First-principles data

InGaZnO$_4$ in the amorphous phase, O atom (bonded to 2 In and 1 Ga; 3.39 Å from the defect) at an O vacancy (charge 0; the missing O was bonded to 3 In and 1 Zn; nearest metals Zn at 1.6 Å, In at 1.6 Å, In at 2.3 Å, In at 2.5 Å and Ga at 3.6 Å) / LAK on r2SCAN geometries (remark: such values missed their lab check; a learned potential made the glass) / quadrupole coupling C_Q of ¹⁷O 4.82 MHz